Computed values

According to ωB97M-V//r2SCAN+rVV10, the reaction Si2H6(g) + H* → SiH3* + SiH4(g) (exchange with a surface group; the molecule's Si atom gives one of its own H atoms to the leaving group, and takes the surface's) at a surface Si atom on hydrogen-terminated Si(001)-2×1 surface, in-plane strain −3.0% (positive = tensile) (2.22 nm² supercell) (remark: not checked against measurements) has a reactant adsorption energy (negative if bound) of -0.44 eV, an overall reaction energy, from separated reactants to separated products of -0.32 eV, a reaction energy ΔE, separated reactants → adsorbed products (before desorption) of -0.52 eV and a ΔE_des of the gaseous product of 0.20 eV. According to r2SCAN+rVV10, the etch step (*O)3Si(OCH3) + HF(g) → (*O)2SiF(OCH3) + *OH (HF breaking the Si-O back bond) on (101)-oriented α-cristobalite SiO2 with 4.9 single surface silanol groups per square nanometer (cell area 1.63 nm²) (remark: not checked against measurements) has an E_ads of the reactant (negative if bound) of -0.77 eV, an energy of the product state with respect to the non-interacting reactants of 0.20 eV and a reaction energy E_rxn of product formation at the best site located, referenced to infinitely separated reactants of -0.43 eV.